We ran PBEsol on Mn grain-boundary diffusion in the Σ = 11 (113)[1-10] symmetric tilt GB of FCC Rh (remark: the same calculation in r2SCAN missed its lab check) and found that its migration barrier of the pair of substitutional Mn and a vacancy on Rh sites (along [1-10]) is 0.88 eV, its migration barrier of the pair of substitutional Mn and a vacancy on Rh sites (along [33-2]) is 1.71 eV, its migration barrier of the Mn interstitial or interstitialcy (along [1-10]) is 2.15 eV and its migration barrier of the Mn interstitial or interstitialcy (along [33-2]) is 2.15 eV.

We ran optB88-vdW//rev-vdW-DF2 on the reaction SiH3CH3* → CH3* + SiH3* on the Co/Si termination of CoSi(100) precovered by CH2CHCH2 at 3.4 per nm² (slab cell with a surface area of 1.17 nm²) (remark: the same calculation in rev-vdW-DF2 missed its lab check on clean surfaces' barriers; the layer rearranges into a higher form than its reference, and a lower one may exist) and found that its activation barrier from the adsorbed reactant is 1.20 eV, its reverse activation barrier from the separately adsorbed products is 0.85 eV and its energy of the transition state relative to the gas-phase reactant is 0.54 eV.

When near-interfacial O_i defect in an a-HfO2/a-InGa3Zn2O8 stack (depth of 0.7 Å in amorphous HfO2 from interface 1, 2 O neighbor(s) in charge state +2, 2 Hf and 2 Zn neighbor(s) in charge state -2) is calculated with HSE06 (remark: one site in one model), the net spin moment (charge state +2) is 0.00 μB, the length of the O atom's shortest bond, to O (charge state +2) is 1.402 Å and the intrinsic atomic orbital (IAO) charge of the O atom (charge state +2) is -0.01 e.

We ran PBEsol ΔSCF on r²SCAN+rVV10 geometries on a surface O atom (bonded to Si, and to Co of the adsorbate; 0.4 Å below the adsorbate-free surface's top heavy atom) beside the adsorbed product of the step O-H* + Co(iPr-amd)2 → O-Co(iPr-amd)* + HiPr-amd (iPr-amd = N,N'-diisopropylacetamidinato) on α-cristobalite SiO2(101) with 4.9 single silanols per nm² (coverage 0.61 per nm²) (remark: its lab check passed, but had no case like this; the product may have lower forms) and found that its core-level O 1s binding energy (from the vacuum level of the adsorbate-free surface, calibrated to one measured line) is 535.68 eV and its core-level O 1s binding-energy shift (relative to the substrate's own line) is -2.26 eV.

We ran r2SCAN on an O atom (bonded to 1 In, 1 Ga and 2 Zn; 3.94 Å from the defect) at interstitial H (charge -1; as a hydroxyl; nearest metals Zn at 2.5 Å, In at 2.7 Å, In at 2.8 Å, In at 3.0 Å and Zn at 3.1 Å) in amorphous In-Ga-Zn oxide (In:Ga:Zn = 2:1:2) (remark: such values missed their lab check; a learned potential made the glass; metals trap two of the electrons, and in HSE06 such forms are almost never as stable as charge +1; includes a lasting rearrangement of the glass) and found that its quadrupole coupling C_Q of ¹⁷O is 1.56 MHz and its field-gradient asymmetry η is 0.68.

We ran HSE06 on Ca_Ga in β-gallium oxide (6-fold O-coordinated Ga site, mean distance 2.00 Å, total magnetic moment 2 μB for q = +1 and 1 μB for q = 0, metastable configuration for q = 0) (remark: such energies were too low in their lab check) and found that its vertical emission energy if radiative (electron capture at charge +1) is 2.52 eV.

We ran transition-state theory on HSE06-D3(BJ)//r²SCAN+rVV10 on the etch step (*N)SiF3 + HF(g) + H2O(g) → *NH + H2O(g) + SiF4(g) (HF breaking the last Si-N back bond, with H2O as the proton's relay; once the site has reacted with 2 HF) on a-Si3N4 slab carrying 4.3 F and 4.3 NH per nm² of surface (scission of the 1.68 Å bond at the Si with starting bonds Si-F 1.57, 1.57, 1.58 Å and Si-N 1.68 Å, in-plane cell area 1.16 nm²) (remark: r2SCAN+rVV10 missed its lab check on barriers; a higher saddle may lie on the way; its edge-sharing tetrahedra may be unusually reactive; one patch of a glass that a learned potential made; one site of one small amorphous model; the reference surface relaxed to a lower form; the surface is metastable, as it has a lower form) and found that its log10 of the rate constant of crossing the barrier in s⁻¹ (from the adsorbed state, 25 °C) is -8.5, its log10 of the rate constant of crossing the barrier in s⁻¹ (from the adsorbed state, 250 °C) is -0.7 and its log10 of the rate constant of crossing the barrier in s⁻¹ (from the adsorbed state, 600 °C) is 3.4.

We ran HSE06 on r²SCAN geometries on an O atom (neighbours Zn at 1.95 Å (which has 2 O), Zn at 2.06 Å (4 O), In at 2.23 Å (6 O), In at 2.28 Å (6 O); 3.77 Å from the defect) at an O vacancy holding one H (charge 0; as H on metal; the missing O was bonded to 1 In and 2 Zn; nearest metals Zn at 1.9 Å, In at 2.2 Å, Zn at 2.2 Å, In at 2.8 Å and Zn at 3.1 Å) in amorphous In-Ga-Zn-O (In:Ga:Zn = 2:1:3) (remark: a learned potential made the glass; it may ionize in a larger cell; this form is never the stable one in HSE06) and found that its net s spin on the atom (in its PAW sphere) is 0.008 electrons and its net p spin on the atom (in its PAW sphere) is 0.044 electrons.

We ran HSE06 on r²SCAN+rVV10 geometries on wurtzite ZnO doped with 25% Be on the cation sites ((0001) film, +2% biaxial strain, Zn36Be12O48 SQS cell, homogeneous polarization switching via the h-BN-like structure) and found that its calculated band gap (at the transition state) is 3.52 eV.

When Ag_Zr in baddeleyite (zirconia) (charge 0, spin 1/2, about C1 symmetry, nucleus: Zr with 7 O at 2.05 to 2.29 Å, 2.12 Å from the atom with the most spin) is calculated with PBEsol on HSE06 geometries (remark: a lower, rearranged state exists), the quadrupole coupling eQVzz/h of ⁹¹Zr is -17.6 MHz and the net spin on the atom (in its Voronoi cell) is -0.007 electrons.

When AlClF2* dissociation to AlF2* + Cl* on the RuAl(110) surface exposing both Al and Ru is calculated with r²SCAN+rVV10//rev-vdW-DF2 (remark: this method puts whole depositions too far uphill; the slab's lower magnetic state isn't used), the reaction energy (each species adsorbed separately) is 0.02 eV.

We ran r²SCAN with half a core hole on an O atom (neighbours Ga at 1.81 Å (which has 4 O), Zn at 1.91 Å (4 O), Zn at 1.91 Å (4 O)) in a-GaZnO (Ga:Zn = 1:1) (no defects, quench #6, broadening = 1 eV, energy calibrated to expt. ZnO peak) (remark: not checked against measurements; a learned potential made the glass) and found that its peak cross-section of the O K-edge absorption (1st of 4 peaks) is 1.05 Mb, its peak cross-section of the O K-edge absorption (2nd of 4 peaks) is 1.00 Mb, its peak cross-section of the O K-edge absorption (3rd of 4 peaks) is 0.82 Mb and its peak cross-section of the O K-edge absorption (4th of 4 peaks) is 0.63 Mb.

We ran r²SCAN+rVV10 on the reaction Si-O + NH3 → Si-NH2 + H-O of one molecule with one Si-O bond in amorphous Hf2Si2O5N2 network (at one 1.61 Å bond picked for a low product, with the attacked Si bonded to 3 O and 1 N, and the leaving O to 1 Si and 1 Hf at an angle of 97° to the bond, in the product) (remark: a learned potential made the glass; other bonds change too) and found that its Bader charge of the attacked Si is 3.17 e, its Bader charge of the leaving O is -1.31 e, its Bader charge of the molecule's N is -1.69 e and its Bader charge of the transferred H is 0.63 e.

When a nearest-neighbor F_O–V_O pair in hafnium silicate (space group I4_1/amd, no. 141) (charge 0, spin 1/2, about Cs symmetry, nucleus: F with 2 Hf at 2.06 to 2.27 Å and 1 Si at 2.35 Å, part of the defect, 2.35 Å from the atom with the most spin) is calculated with DD-PBE0 on HSE06 geometries (remark: this charge is never the stable one), the isotropic ¹⁹F hyperfine coupling a is 534 MHz, the axial ¹⁹F hyperfine coupling b (A∥ = a + 2b) is 53.2 MHz and the net spin on the atom (in its Voronoi cell) is 0.065 electrons.

We ran r²SCAN on HSE06 geometries on Au_Al in wurtzite aluminum nitride (Q = 0, S = 1, ~C1) and found that its net spin on all the Al atoms is 0.06 electrons, its net spin on all the Au atoms is 0.62 electrons and its net spin on all the N atoms is 1.32 electrons.

We ran HSE06-D3(BJ)//r²SCAN+rVV10 with a ωB97M-V cluster correction on the etch step (*Ge)GeCl3 + HF(g) → *GeH + GeCl3F(g) (HF breaking the last Ge-Ge back bond) on Ge(111), with one H on each top Ge atom (1.25 nm² cell) (remark: r2SCAN+rVV10 missed its lab check on barriers) and found that its activation barrier (from the adsorbed state) is 2.55 eV, its transition-state energy (relative to the separated reactants) is 2.33 eV and its reverse barrier (from the adsorbed products) is 2.04 eV.

We ran r²SCAN+rVV10 on ruthenium (10-10) surface, bare before adsorption, with 4.4 × 10¹⁴ N atoms/cm² adsorbed (0.92 nm² slab cell) (remark: r2SCAN+rVV10's magnetism here may be an artefact) and found that its mean Bader charge (added N bonded to 3 Ru) is -0.88 e and its mean N-Ru bond length (added N bonded to 3 Ru) is 1.927 Å.

When gaseous ZrCl3(dmp) (name: trichloro(3-dimethylaminopropyl)zirconium) is calculated with binary-encounter-Bethe (BEB) theory on G0W0 levels//ωB97X-D3(BJ) (remark: not checked against measurements), the total electron-impact ionization cross section at 10 eV is 0.0931 Å², the total electron-impact ionization cross section at 12 eV is 0.857 Å², the total electron-impact ionization cross section at 15 eV is 4.77 Å², the total electron-impact ionization cross section at 20 eV is 12.0 Å², the total electron-impact ionization cross section at 30 eV is 22.1 Å² and the total electron-impact ionization cross section at 50 eV is 30.1 Å².

We ran r²SCAN+rVV10 on the etch step *Hf + *OH + HF(g) + HF(g) → *Hf-F + HF(g) + H2O(g) (HF turning OH into H2O, with a second HF as the proton's relay) on hydroxylated monoclinic HfO2(-111), with 2.3 terminal OH and 2.3 bridging OH per nm² (1.31 nm² cell) and found that its length of the new Hf-F bond in the product is 1.93 Å.

We ran r2SCAN on an extra F atom in amorphous Ru70Ta30 (in one cell, at the highest saddle of the easiest endless path, with nearby atoms Ru 2.06, Ta 2.07, Ru 2.17, Ta 2.61 Å away) (remark: a learned potential made the glass) and found that its imaginary vibrational frequency of F in the fixed host (lowest of three modes) is 171 cm⁻¹, its vibrational frequency of F in the fixed host (middle of three modes) is 410 cm⁻¹ and its vibrational frequency of F in the fixed host (highest of three modes) is 449 cm⁻¹.

When a nearest-neighbor Se_Si–Cl_i pair in silicon-I (charge 0, spin 1/2, about Cs symmetry, nucleus: Si with 4 Si at 2.36 to 2.37 Å, 5.84 Å from the atom with the most spin, mean of 2 alike) is calculated with r²SCAN on HSE06 geometries (remark: probably depends on the cell's size; sensitive to the k-mesh), the net spin on the atom (in its Voronoi cell) is 0.005 electrons.

We ran r²SCAN+rVV10 with HSE06 band edges on Ir on Mo's site in 3R-MoS2 (space group R3m) and found that its zero phonon line (hole capture at charge -1) is 0.83 eV, its relaxation energy (hole capture at charge -1) is 0.17 eV, its mean phonon energy (hole capture at charge -1) is 18 meV, its classical barrier to nonradiative capture (hole capture at charge -1) is 0.63 eV and its emission width at 300 K (hole capture at charge -1) is 0.23 eV.

We ran PBEsol ΔSCF on r²SCAN+rVV10 geometries on a C atom (bonded to 3 H and C; C-C 1.53 Å; one of 3 alike) of intact adsorbed SiH3(NiPr2) on bare GaN(10-10) (coverage 1.01 per nm²) (remark: its lab check passed, but had no case like this; at best metastable, as a reacted form is lower) and found that its core-level C 1s binding energy (from the vacuum level of the adsorbate-free surface, calibrated to one measured line) is 290.49 eV.

When La substituting for Pt at the unstable stacking fault for 1/6[11-2] slip on (111) in platinum (space group Fm-3m, no. 225) is calculated with RPBE on r²SCAN geometries (remark: not checked against measurements), the segregation energy (on the site nearest the fault plane, negative if bound) is -0.454 eV.

When the reaction Ir(MeCp)(cod)* → Ir(cyclo[CCH2CH2CHCHCH2CH2CH])(MeCp)* + H* on Ir(211) precovered with 7.7 CO per nm² (1.82 nm² cell, cod: 1,5-cyclooctadiene) is calculated with rev-vdW-DF2, the C-H distance in the transition state (breaking bond) is 1.47 Å, the magnitude of the transition state's imaginary frequency (rigid slab) is 818 cm-1, the net Bader charge on the adsorbate in the transition state is 0.37 e and the zero-point correction to the forward barrier is -0.04 eV.

When a nearest-neighbor Cl_Te–H_i pair in zinc blende cadmium telluride (charge 0, Cs symmetry, local vibrational mode: the 3rd highest of 4, a bend or wag of H across its bonds to Cd and Cd) is calculated with r2SCAN, the harmonic wavenumber is 448 cm-1, the harmonic wavenumber (64-site cell, one k-point) is 441 cm-1 and the harmonic wavenumber (D in place of the defect's H) is 319 cm-1.

When the reaction Al-O + H2S → Al-SH + H-O of one molecule with one Al-O bond in amorphous LaAlO3 network (for a representative 1.72 Å bond between the Al under attack (bound to 4 O) and the leaving-group O (bound to 1 Al and 2 La, at 127° and 127° to the bond)) is calculated with PBE0-D3(BJ) on r²SCAN+rVV10 geometries (remark: a learned potential made the glass; the molecule falls apart with no barrier; the attacked bond doesn't fully break), the calculated gap of the cell at Γ (in the product) is 5.92 eV.

We ran harmonic transition-state theory on rev-vdW-DF2 on the reaction SiH2Cl2* → SiHCl2* + H* on Si-terminated CoSi2(111) precovered with 4.0 (Cp) per nm² (slab cell with a surface area of 1.49 nm²) (remark: this method missed its lab check on clean surfaces' barriers; the layer has a lower arrangement that the search missed; the layer rearranges into a higher form than its reference, and a lower one may exist) and found that its log10 of the forward rate constant in s⁻¹ (200 °C) is -1.5, its log10 of the forward rate constant in s⁻¹ (300 °C) is 0.6, its log10 of the forward rate constant in s⁻¹ (400 °C) is 2.1 and its log10 of the reaction probability per collision from the gas (300 °C, if the layer doesn't block it) is -11.6.

When gaseous MgCp(vinyl) (name: (cyclopentadienyl)(vinyl)magnesium) is calculated with G0W0@ωB97X-D3(BJ)//ωB97X-D3(BJ), the binding energy of occupied level 1 (counted from the highest, with levels of like energy grouped) is 9.0 eV.

We ran r2SCAN on Sb on Zn's site in zinc-blende ZnS (space group F-43m) and found that its Bader charge of the Sb atom (defect charge +3) is 1.70 e, its Bader charge of the Sb atom (defect charge +2) is 1.42 e, its Bader charge of the Sb atom (defect charge +1) is 1.26 e, its Bader charge of the Sb atom (defect charge 0) is 0.87 e and its Bader charge of the Sb atom (defect charge -1) is 0.55 e.

We ran HSE06 on r²SCAN geometries on an O atom (bonded to 1 In, 1 Ga and 1 Zn; 2.43 Å from the defect) at interstitial H (charge -1; as H on metal; nearest metals In at 1.8 Å, In at 2.0 Å, Ga at 3.2 Å, Zn at 3.3 Å and Ga at 3.5 Å) in amorphous In-Ga-Zn-O (In:Ga:Zn = 3:1:1) (remark: such values missed their lab check; a learned potential made the glass; usually not the lowest form at this charge) and found that its quadrupole coupling C_Q of ¹⁷O is 4.39 MHz.

When an isolated Hf adatom at the A-type step (square microfacet) of Co(0001) is calculated with RPBE (remark: the same calculation in r2SCAN+rVV10 missed its lab check on barriers), the hopping barrier on the upper terrace is 0.167 eV, the hopping barrier along the step's foot is 0.217 eV, the barrier for descending the step by a hop, from its upper edge is 0.779 eV, the Ehrlich-Schwoebel barrier by a hop (descent saddle less terrace saddle) is 0.999 eV, the barrier for descending the step by exchange, from its upper edge is 0.277 eV and the Ehrlich-Schwoebel barrier by exchange (descent saddle less terrace saddle) is 0.497 eV.